DFT results

At the r2SCAN meta-GGA level, the (11-20) surface of Sc2C (P-3m1) (9.9 Å film) shows a near-Fermi-level density of states (DOS, window half-width ≈ 0.2 eV) of 0.704 states/eV per atom.
At the HSE06 hybrid DFT level, a thin (110)-oriented layer of VNi5 (~9 Å slab cut parallel to {311} of the cubic parent structure, with Cu occupying the outermost Ni sites) shows a near-Fermi-level density of states (DOS, window half-width ≈ 0.2 eV) of 0.433 states/eV per atom.
At the r2SCAN meta-GGA level, a (110)-oriented Ti2FeIr surface (P4/mmm, No. 123) (t_film = 8.4 Å) (remark: doubtful) shows a near-Fermi-level density of states (DOS, window half-width ≈ 0.2 eV) of 0.671 states/eV per atom, a degree of spin polarisation around E_F of -17.82 % and a largest single-site spin moment (m_max) of 2.223 Bohr magnetons.
At the DFT (PBEsol) level, a (010)-oriented SrMg5Pd2 surface (Immm, No. 71) (t_film = 4.1 Å) (remark: doubtful) shows a near-Fermi-level density of states (DOS, window half-width ≈ 0.2 eV) of 0.502 states/eV per atom.
At the DFT (PBEsol) level, the (311) surface of ScRh3 (Pm-3m) (3.5 Å film) shows a near-Fermi-level density of states (DOS, window half-width ≈ 0.2 eV) of 1.754 states/eV per atom.
According to optB88-vdW, a (010)-oriented Pd8AgZn2 surface (Immm, No. 71) (t_film = 10.3 Å) has a near-Fermi-level density of states (DOS, window half-width ≈ 0.2 eV) of 1.073 states/eV per atom.
At the r2SCAN+rVV10 level, V2Ni3 (Cmcm, No. 63) shows a near-Fermi-level density of states (DOS, window half-width ≈ 0.2 eV) of 0.826 states/eV per atom, a degree of spin polarisation around E_F of 6.09 % and a largest single-site spin moment (m_max) of 0.734 Bohr magnetons.
At the HSE06 hybrid DFT level, a (010)-oriented CoCu2Al4 surface (Cm, No. 8) (t_film = 6.9 Å) shows a near-Fermi-level density of states (DOS, window half-width ≈ 0.2 eV) of 0.350 states/eV per atom.
According to HSE06 hybrid DFT, a (0001)-oriented Pt7Ag2 surface (P-31m, No. 162) (t_film = 6.9 Å) (remark: doubtful) has a near-Fermi-level density of states (DOS, window half-width ≈ 0.2 eV) of 1.011 states/eV per atom.
According to HSE06 hybrid DFT, a (110)-oriented TiRuPtAl surface (P4mm, No. 99) (t_film = 8.9 Å) has a near-Fermi-level density of states (DOS, window half-width ≈ 0.2 eV) of 0.186 states/eV per atom.
At the r2SCAN+D3(BJ) level, a (10-10)-oriented TiPdIn surface (P63/mmc, No. 194) (t_film = 12.0 Å) shows a near-Fermi-level density of states (DOS, window half-width ≈ 0.2 eV) of 0.901 states/eV per atom.
According to r2SCAN meta-GGA, a (11-20)-oriented Y2Cu2GeSn surface (P3m1, No. 156) (t_film = 6.5 Å) has a near-Fermi-level density of states (DOS, window half-width ≈ 0.2 eV) of 0.535 states/eV per atom.
According to r2SCAN meta-GGA, a (100)-oriented V8N surface (P42/mnm, No. 136) (t_film = 12.9 Å) has a near-Fermi-level density of states (DOS, window half-width ≈ 0.2 eV) of 1.042 states/eV per atom.
According to HSE06 hybrid DFT, La5NS4 (R-3m, No. 166) has a near-Fermi-level density of states (DOS, window half-width ≈ 0.2 eV) of 0.341 states/eV per atom.
At the WC level, a thin (110)-oriented layer of CaLaS2 (thickness ≈ 12 Å, indexed as {100} in the underlying cubic cell) shows a near-Fermi-level density of states (DOS, window half-width ≈ 0.2 eV) of 0.323 states/eV per atom.
At the vdW-DF-cx level, the (10-11) surface of Ag2Cu3 (R-3m) (9.4 Å film) shows a near-Fermi-level density of states (DOS, window half-width ≈ 0.2 eV) of 0.274 states/eV per atom.
At the HSE06+D3(BJ) level, a 2D sheet of HfTaSe (P4/nmm, No. 129) (1 ML) (remark: doubtful) shows a near-Fermi-level density of states (DOS, window half-width ≈ 0.2 eV) of 0.493 states/eV per atom.
At the DFT (PBEsol) level, a (001)-oriented TiTa2Ge3Si3 surface (C2, No. 5) (t_film = 13.3 Å) shows a near-Fermi-level density of states (DOS, window half-width ≈ 0.2 eV) of 0.616 states/eV per atom.
At the r2SCAN+D3(BJ) level, SbVS4 (P2/m, No. 10) shows a near-Fermi-level density of states (DOS, window half-width ≈ 0.2 eV) of 0.380 states/eV per atom.
At the DFT (PBEsol) level, the (11-20) surface of PdAgSn2 (P-3m1) (10.4 Å film) shows a near-Fermi-level density of states (DOS, window half-width ≈ 0.2 eV) of 0.438 states/eV per atom.
According to HSE06 hybrid DFT, HfZrCS (R3m) has a near-Fermi-level density of states (DOS, window half-width ≈ 0.2 eV) of 0.076 states/eV per atom.
According to r2SCAN+SOC, a (110)-oriented Ti2MoCu surface (P4/mmm, No. 123) (t_film = 6.7 Å) has a near-Fermi-level density of states (DOS, window half-width ≈ 0.2 eV) of 0.897 states/eV per atom.
At the r2SCAN meta-GGA level, a (100)-oriented SrPdNiGa5 surface (Imm2, No. 44) (t_film = 10.0 Å) shows a near-Fermi-level density of states (DOS, window half-width ≈ 0.2 eV) of 0.437 states/eV per atom.
According to DFT (PBEsol), the (110) surface of Zr3Fe2Ir (P4/mmm) (4.5 Å film) has a near-Fermi-level density of states (DOS, window half-width ≈ 0.2 eV) of 1.145 states/eV per atom, a degree of spin polarisation around E_F of -41.16 % and a largest single-site spin moment (m_max) of 1.559 Bohr magnetons.